Sc2InN3 in P-3m1 / GGA-PBEsol / shear modulus (Hill average) 124.9 GPa / Young's modulus (Hill average) 310.6 GPa / elastic constant C11 401.8 GPa / elastic constant C12 112.5 GPa / elastic constant C13 101.6 GPa
Cd3Hg3STe5 in Pmmm, no. 47, at 1.5 GPa / GGA-PBE / volume 26.8 Å³/atom
ZnMg5O6 in Cmmm, no. 65, -1% biaxial strain in the (001) plane / GGA-PBEsol / lowest optical phonon at the zone centre (negative if imaginary) 165.6 cm⁻¹ / mean electronic relative permittivity 3.479 / long-wavelength refractive index (mean over directions) 1.865
Ga5BN3P3 in Cm, no. 8 / MACE-MPA-0 (machine-learned potential) (remark: without LO-TO splitting) / top optical phonon 645 cm-1